Calculated properties

Q: What does MEAM (force field) give for Si7C [I-42m, No. 121]?
A: The volume is 17.6 Å³ per atom.

Q: What does r2SCAN give for CaPbTe2 [R-3m, No. 166]?
A: The volume is 33.9 Å³ per atom.

Task: estimate the PBEsol result for Ra3Sr3Te2O4 [P-1, No. 2].
Answer: volume 29.8 Å³ per atom

Q: What does PBEsol give for Y2ScInN4 [Pmmm]?
A: The volume is 13.2 Å³ per atom.